{"compound": "TiCrC₂", "space_group": "R3̄m", "method": "DFT (PBEsol)", "lattice parameter a [Å]": 2.930, "lattice parameter c [Å]": 14.43, "mass per unit volume [g cm⁻³]": 5.756, "average nearest-neighbor distance ⟨dNN⟩ [Å]": 2.057, "distance from titanium to the closest atom in its first coordination shell [Å]": 2.113, "distance from titanium to the furthest atom in its first coordination sphere [Å]": 2.113}